Simulation summary

InGaAl2N4 (P3m1)
functional: PBEsol
remark: without LO-TO splitting
maximum zone-center phonon frequency (no LO-TO splitting): 761 cm⁻¹